Calculated properties

## Ga4PN3 in P-43m
PBEsol results
B$_{0}$: 147 GPa

## K4H3Br in Pm-3m
PET-OMAD-S (machine-learned potential) results
B$_{0}$: 16 GPa